PBEsol gives Fe3Co2Ni7 in Amm2 (-1% uniaxial strain along [001]) a longest Fe–neighbour distance in the first coordination sphere of 2.483 Å and an average transverse strain of 0.290 %.

PBE predicts that marcasite-type iron diselenide (remark: doubtful) has a longest Fe–neighbour distance in the first coordination sphere of 2.378 Å.